First-principles data

monoclinic Ag2TlIF2 (P21/m) by DFT (r2SCAN) -> cell volume per atom 22.3 Å3/atom
triclinic Bi2RbBr7 (P-1) by r²SCAN+rVV10 -> cell volume per atom 35.0 Å3/atom
ScZn2 (P-62m) by DFT (r2SCAN) -> cell volume per atom 17.0 Å3/atom
CaLaPdGe2 (C2/m) by DFT (r2SCAN) -> cell volume per atom 23.0 Å3/atom
Rb2BaLaF8 (I-4m2) by DFT (r2SCAN) -> cell volume per atom 19.9 Å3/atom
tetragonal Co4Ti3Zr (P4/mmm) by DFT (r2SCAN) -> cell volume per atom 14.2 Å3/atom
monoclinic TaNa5O5 (C2/c) by DFT (r2SCAN) -> cell volume per atom 13.9 Å3/atom
tetragonal GaZn4Zr5 (P4/mmm) by DFT (r2SCAN) -> cell volume per atom 18.4 Å3/atom
monoclinic Al2ZnPd8 (C2/m) by DFT (r2SCAN) -> cell volume per atom 14.5 Å3/atom
hexagonal Pt2SrBa (P-6m2) by DFT (r2SCAN) -> cell volume per atom 29.1 Å3/atom
hexagonal Nb10SrSiO19 (P63) by DFT (r2SCAN) -> cell volume per atom 12.2 Å3/atom
SrMgI4 (P2/m) by r²SCAN+rVV10 -> cell volume per atom 39.7 Å3/atom
tetragonal CuPd9V2 (P4/mmm) by DFT (r2SCAN) -> cell volume per atom 14.4 Å3/atom
monoclinic AuLa2 (C2/m) by DFT (r2SCAN) -> cell volume per atom 30.6 Å3/atom
La2TiIr3P4 (P-4m2) by DFT (r2SCAN) -> cell volume per atom 17.5 Å3/atom
WMnCo2 (Fm-3m) by DFT (r2SCAN) -> cell volume per atom 12.7 Å3/atom